DFT results

| Formula | System | Functional | Remark | E_min for He ions to deliver the threshold recoil [eV] | E_min for Ne ions to deliver the threshold recoil [eV] | E_min for Ar ions to deliver the threshold recoil [eV] | E_min for Kr ions to deliver the threshold recoil [eV] | E_min for Xe ions to deliver the threshold recoil [eV] | Minimum incident electron energy to transfer the threshold recoil energy [keV] |
|---|---|---|---|---|---|---|---|---|---|
| pristine W(110) after an uptake of 1.2 O atoms nm⁻² | recoil ejection of W from the surface, W launched straight out along the surface normal, 10×W-W + 1×W-O bonds, 1.16 Å under the highest atom, A = 0.85 nm², T = 0 K | r²SCAN molecular dynamics | this method missed its lab check on differences between elements' cohesive energies; the free atom's calculated spin isn't the real one's; it probably has to squeeze past another atom; from the kinematics of one elastic head-on hit from behind, so not a sputtering threshold | 130 | 30.4 | 18.5 | 12.6 | 11.2 | 580 |
| HF-modified H-Si(110) (originally one H on each top Si, 0.8 HF/nm² added) | recoil ejection of F from the surface, primary knock-on atom F in the topmost position, 1 F–Si bond to the slab, directed along the normal toward vacuum, 1.25 nm² cell, 0 K | r²SCAN molecular dynamics | this method missed its lab check on differences between elements' cohesive energies; from the kinematics of one elastic head-on hit from behind, so not a sputtering threshold | 12.3 | 7.06 | 8.08 | 11.7 | 16.0 | 57.8 |
| monolayer of MoS2 with S replaced by O at 2.9 per nm² | recoil ejection of Mo from the surface, surface-normal outward recoil, Mo with 4 Mo-S / 2 Mo-O bonds to the surface, 1.66 Å below the topmost atom, lateral cell 1.40 nm², 0 K | r²SCAN molecular dynamics | not checked against measurements; it probably has to squeeze past another atom; from the kinematics of one elastic head-on hit from behind, so not a sputtering threshold | 125 | 33.6 | 23.2 | 19.4 | 19.8 | 549 |
| pristine Mo(100) after an uptake of 2.5 Cl atoms nm⁻² | recoil ejection of Cl from the surface, outermost Cl atom with 2 Cl-Mo bonds to the surface, recoil along the outward surface normal, 0.79 nm² cell, 0 K | r²SCAN molecular dynamics | this method missed its lab check on differences between elements' cohesive energies; the fragment may still share charge with the slab where its flight was stopped; from the kinematics of one elastic head-on hit from behind, so not a sputtering threshold | 13.2 | 5.22 | 4.84 | 5.77 | 7.20 | 72.7 |
| initially bare cubic TaN(100), then modified (added F: 2.6 per nm²) | recoil ejection of F from the surface, kick along the outward normal to the F atom, which has 1 F-Ta bond to the surface and is outermost, 0.77 nm² cell at 0 K | r²SCAN molecular dynamics | not checked against measurements; the fragment may still share charge with the slab where its flight was stopped; from the kinematics of one elastic head-on hit from behind, so not a sputtering threshold | 10.6 | 6.11 | 6.98 | 10.1 | 13.8 | 50.3 |
| clean Ge(100)-p(2×2) buckled-dimer surface after addition of 7.8 F atoms per nm² | recoil ejection of F from the surface, primary knock-on atom F in the topmost position, 1 F–Ge bond to the slab, directed along the normal toward vacuum, 1.28 nm² cell, 0 K | r²SCAN molecular dynamics | this method missed its lab check on differences between elements' cohesive energies; from the kinematics of one elastic head-on hit from behind, so not a sputtering threshold | 9.29 | 5.34 | 6.11 | 8.86 | 12.1 | 44.3 |
| clean (100) surface of Si0.5Ge0.5 with a p(2×2) arrangement of buckled dimers | recoil ejection of Ge from the surface, Ge launched straight out along the surface normal, 3×Ge-Ge + 1×Ge-Si bonds, 1.50 Å under the highest atom, A = 1.22 nm², T = 0 K | r²SCAN molecular dynamics | not checked against measurements; it probably has to squeeze past another atom; from the kinematics of one elastic head-on hit from behind, so not a sputtering threshold | 47.0 | 13.7 | 10.2 | 9.35 | 10.1 | 248 |
| reconstructed bare β-Ga2O3(010) | recoil ejection of O from the surface, O recoil at polar 25° from the outward normal, random open azimuth, O outermost with 2 bonds to surface Ga atoms, 1.37 nm² slab cell, 0 K | r²SCAN molecular dynamics | not checked against measurements; a weaker kick sends it skimming sideways, and might free it in the end; from the kinematics of one elastic head-on hit from behind, so not a sputtering threshold | 14.1 | 9.14 | 11.0 | 16.7 | 23.3 | 62.0 |